Calculated properties

[G0W0@r2SCAN + r2SCAN relaxation energies] B4C (boron carbide) in Cm, Zn interstitial defect (remark: a lower state may be missing; the host's gap may be too narrow; not converged with the cell's size; not checked against measurements): (+2/0) defect level above the top of the valence band = 2.29 eV, (0/-2) defect level above the top of the valence band = 3.23 eV
[DD-RSH-CAM] Pb2ZrTiO6 (PZT 50/50) in R3m, N interstitial defect (remark: a lower state may be missing; this method missed its lab check): (+3/0) defect level above the top of the valence band = 1.88 eV, (+3/0) defect level below the bottom of the conduction band = 2.51 eV, (0/-1) defect level above the top of the valence band = 2.13 eV, (0/-1) defect level below the bottom of the conduction band = 2.26 eV
[r2SCAN] c-indium oxide, vanadium atom occupying an In lattice site, lowest-energy structure taken separately for each charge (remark: not checked against measurements): (+2/+1) defect level above the top of the valence band = 1.26 eV, pressure coefficient of the energy separation from the VBM up to the (+2/+1) level = -16 meV/GPa, pressure derivative of the (+2/+1) level depth below the conduction-band minimum = 50 meV/GPa
[HSE06] beta-Si3N4 in P63/m, Re on Si's site, net spin 0 μB at charge -1 and 1 μB at charge -2, in a metastable form at charge -1 (remark: one charge is never the lowest (negative U)): (-1/-2) defect level above the top of the valence band = 2.62 eV, (-1/-2) defect level below the bottom of the conduction band = 3.15 eV
[HSE06] Dy2O3 (dysprosium oxide) in Ia-3, Zr atom occupying a Dy lattice site, site 8a, first coordination shell 6 × O, average site–O distance 2.28 Å (remark: less sure for a partly filled d or f shell; a lower state may be missing; the host's gap may be too narrow; this method missed its lab check): (+1/0) defect level above the top of the valence band = 5.08 eV, (+1/0) defect level below the bottom of the conduction band = 0.39 eV
[DD-r2SCAN] monoclinic HfO2 in P21/c, Fe on Hf's site, in its lowest form at each charge (remark: not checked against measurements): (-1/-2) defect level above the top of the valence band = 4.17 eV, pressure coefficient of the energy separation from the VBM up to the (-1/-2) level = 35 meV/GPa, pressure derivative of the (-1/-2) level depth below the conduction-band minimum = -27 meV/GPa
[r2SCAN] theta-Al2O3 in C2/m, vacancy of O, in its lowest form at each charge (remark: one charge would lose its carrier to a band; not checked against measurements): (0/-1) defect level above the top of the valence band = 5.63 eV, pressure coefficient of the energy separation from the VBM up to the (0/-1) level = 19 meV/GPa, pressure derivative of the (0/-1) level depth below the conduction-band minimum = 26 meV/GPa
[HSE06] orthorhombic yttrium fluoride in Pnma, Ge atom occupying an Y lattice site (remark: the carriers may be the host's own; a charge may not be stable; the host's gap may be too narrow; this method missed its lab check): (-2/-3) defect level above the top of the valence band = 9.39 eV, (-2/-3) defect level below the bottom of the conduction band = 0.87 eV
[DD-r2SCAN] 4H-silicon carbide, Ir atom occupying a Si lattice site, lowest-energy structure taken separately for each charge (remark: not checked against measurements): (0/-1) defect level above the top of the valence band = 2.51 eV, pressure coefficient of the energy separation from the VBM up to the (0/-1) level = 6 meV/GPa, pressure derivative of the (0/-1) level depth below the conduction-band minimum = -3 meV/GPa
[DD-RSH-CAM] InAl7N8 in Cm, Cr atom occupying an Al lattice site, ordered alloy, Wyckoff position 4b, coordinated by 4 N at an average distance of 1.89 Å (remark: less sure for a partly filled d or f shell; this method missed its lab check): (+1/0) defect level above the top of the valence band = 2.22 eV, (+1/0) defect level below the bottom of the conduction band = 3.01 eV, (0/-1) defect level above the top of the valence band = 3.94 eV, (0/-1) defect level below the bottom of the conduction band = 1.29 eV
[DD-RSH-CAM] tetragonal barium titanate, Ni interstitial defect (remark: the perfect host is probably unstable at 0 K; not converged with the cell's size; a lower state may be missing; less sure for a partly filled d or f shell; a charge may not be stable; this method missed its lab check): (+4/+3) defect level above the top of the valence band = 0.06 eV, (+4/+3) defect level below the bottom of the conduction band = 4.28 eV
[HSE06] Mo adatom defect in free-standing monolayer MoSe2 (2H phase) (remark: the same atoms are lower as another defect; a charge is only barely stable; such values missed their lab check): (0/-1) defect level above the top of the valence band = 1.90 eV, (0/-1) defect level below the bottom of the conduction band = 0.08 eV, (0/-1) transition level referenced to vacuum = -3.82 eV, (-1/-2) defect level above the top of the valence band = 2.06 eV, (-1/-2) defect level below the bottom of the conduction band = -0.08 eV, (-1/-2) transition level referenced to vacuum = -3.67 eV
[HSE06] zinc blende aluminum phosphide, O atom occupying a P lattice site (remark: this method missed its lab check): (+1/0) defect level above the top of the valence band = 1.76 eV, (+1/0) defect level below the bottom of the conduction band = 0.52 eV, (0/-1) defect level above the top of the valence band = 2.00 eV, (0/-1) defect level below the bottom of the conduction band = 0.28 eV
[DD-r2SCAN] Si (silicon), substitutional Fe atom, lowest-energy structure taken separately for each charge (remark: the spin is unsure): (0/-1) defect level above the top of the valence band = 0.44 eV, pressure coefficient of the energy separation from the VBM up to the (0/-1) level = 6 meV/GPa, pressure derivative of the (0/-1) level depth below the conduction-band minimum = -23 meV/GPa
[r2SCAN+rVV10+SOC] Be substitutional at the Sn site of freestanding single-layer 1T-SnS2 (remark: the same atoms are lower as another defect; such values missed their lab check): (+2/+1) defect level above the top of the valence band = 0.34 eV, (+2/+1) defect level below the bottom of the conduction band = 1.62 eV, (+2/+1) transition level referenced to vacuum = -6.77 eV, (+1/0) defect level above the top of the valence band = 0.52 eV, (+1/0) defect level below the bottom of the conduction band = 1.44 eV, (+1/0) transition level referenced to vacuum = -6.59 eV
[HSE06] tin atom replacing sulfur in a free-standing 2H-WS2 monolayer (remark: such values missed their lab check): (-1/-2) defect level above the top of the valence band = 2.63 eV, (-1/-2) defect level below the bottom of the conduction band = -0.27 eV, (-1/-2) transition level referenced to vacuum = -3.48 eV
[G0W0@r2SCAN + r2SCAN relaxation energies] YAG garnet, Ru interstitial defect (remark: a lower state may be missing; less sure for a partly filled d or f shell; a charge may not be stable; the host's gap may be too narrow; not converged with the cell's size; not checked against measurements): (+2/+1) defect level above the top of the valence band = 4.34 eV, (+1/0) defect level above the top of the valence band = 4.69 eV
[HSE06] an adatom of Ni on free-standing monolayer GaS (remark: the same atoms are lower as another defect; such values missed their lab check): (0/-1) defect level above the top of the valence band = 3.12 eV, (0/-1) defect level below the bottom of the conduction band = 0.11 eV, (0/-1) transition level referenced to vacuum = -3.65 eV
[HSE06] GeSi3 in P-4m2, La atom occupying a Si lattice site, ordered alloy, Wyckoff position 2g with 2 Si and 2 Ge neighbors at an average distance of 2.38 Å (remark: less sure for a partly filled d or f shell; a charge may not be stable; this method missed its lab check): (+1/0) defect level above the top of the valence band = 0.35 eV, (+1/0) defect level below the bottom of the conduction band = 0.58 eV, (0/-1) defect level above the top of the valence band = 0.50 eV, (0/-1) defect level below the bottom of the conduction band = 0.42 eV
[DD-RSH-CAM + a hydrogenic model with r2SCAN's band mass] In3AlAs4 in P-43m, Zn atom occupying an In lattice site, ordered alloy (remark: spin-orbit coupling matters here, and is left out; this method missed its lab check): (0/-1) defect level above the top of the valence band = 0.04 eV, (0/-1) defect level below the bottom of the conduction band = 1.11 eV
[HSE06 on r2SCAN geometries] one Mo interstitial in porous carbon-doped oxide (SiCOH) with a methyl-to-Si ratio of 2/3, averaged over cells with only the lowest-energy site of each counted (remark: not checked against measurements; the glass is a bond-switching model): (+2/+1) defect level above the top of the valence band = 2.44 eV, (+1/0) defect level above the top of the valence band = 4.10 eV
[HSEsol] cuprite cuprous oxide, defect pair of a Cl atom occupying an O lattice site and a H interstitial defect, lowest-energy structure taken separately for each charge (remark: not checked against measurements): (0/-1) defect level above the top of the valence band = 1.78 eV, pressure coefficient of the energy separation from the VBM up to the (0/-1) level = -60 meV/GPa, pressure derivative of the (0/-1) level depth below the conduction-band minimum = 83 meV/GPa
[DD-r2SCAN] AlN (aluminum nitride), Hg atom occupying an Al lattice site, total spin moment of 1 μB in the 0 charge state and 0 μB in the -1 charge state: (0/-1) defect level above the top of the valence band = 1.71 eV, (0/-1) defect level below the bottom of the conduction band = 4.94 eV
[G0W0@r2SCAN + r2SCAN relaxation energies] ferroelectric lithium tantalate, As interstitial defect (remark: a lower state may be missing; an unsure finite-size correction; the host's gap is unsure; the guest may have taken a host atom's site; not converged with the cell's size; not checked against measurements): (+5/+3) defect level above the top of the valence band = 2.80 eV
[HISS] InGaZnO4 in P2/m, interstitial Ga, with its cations ordered, net spin 1 μB at charge +2 and 0 μB at charge +1, in a metastable form at charge +1 (remark: one charge is never the lowest (negative U); the same atoms are lower as another defect; this method missed its lab check): (+2/+1) defect level above the top of the valence band = 3.37 eV, (+2/+1) defect level below the bottom of the conduction band = 0.68 eV
[dielectric-dependent range-separated hybrid r2SCAN] V_W in free-standing monolayer 2H-WTe2 (remark: the defect holds the carrier little better than the perfect sheet does; a charge is only barely stable; such values missed their lab check): (-1/-2) defect level above the top of the valence band = 1.85 eV, (-1/-2) defect level below the bottom of the conduction band = 0.05 eV, (-1/-2) transition level referenced to vacuum = -3.35 eV
[r2SCAN] cubic diamond (carbon), substitutional Re atom, lowest-energy structure taken separately for each charge: (+1/0) defect level above the top of the valence band = 1.12 eV, pressure coefficient of the energy separation from the VBM up to the (+1/0) level = 0 meV/GPa, pressure derivative of the (+1/0) level depth below the conduction-band minimum = 5 meV/GPa
[HSE06] MgO in Fm-3m, Zr on Mg's site, in its lowest form at each charge (remark: not checked against measurements): (+2/+1) defect level above the top of the valence band = 4.92 eV, pressure coefficient of the energy separation from the VBM up to the (+2/+1) level = -6 meV/GPa, pressure derivative of the (+2/+1) level depth below the conduction-band minimum = 70 meV/GPa
[r2SCAN+rVV10] vanadium on Mo's site in free-standing monolayer MoS2 (2H) under 4% biaxial tension (remark: such values missed their lab check): (0/-1) defect level above the top of the valence band = 0.47 eV, (0/-1) defect level below the bottom of the conduction band = 0.41 eV, (0/-1) transition level referenced to vacuum = -5.43 eV
[HSE06] ferroelectric orthorhombic zirconia, B atom occupying an O lattice site, 4a site, nearest neighbours 4 Zr + 3 O, d_avg = 2.35 Å (remark: the host's gap may be too narrow): (+3/+1) defect level above the top of the valence band = 3.95 eV, (+3/+1) defect level below the bottom of the conduction band = 1.58 eV
[r2SCAN] alpha-quartz silica in P3221, P atom occupying an O lattice site, total magnetic moment 1 μB for q = +4 and 0 μB for q = +3, metastable configuration at q = +3 (remark: it has rearranged away from the named sites; one charge is never the lowest (negative U); a lower electronic state was found; an unsure charge correction; this method missed its lab check): (+4/+3) defect level above the top of the valence band = 2.44 eV, (+4/+3) defect level below the bottom of the conduction band = 4.16 eV
[r2SCAN+rVV10+SOC] Al substituting for N in free-standing single-layer h-BN (remark: the same atoms are lower as another defect; such values missed their lab check): (+1/0) defect level above the top of the valence band = 0.97 eV, (+1/0) transition level referenced to vacuum = -5.07 eV, (0/-1) defect level above the top of the valence band = 3.77 eV, (0/-1) transition level referenced to vacuum = -2.27 eV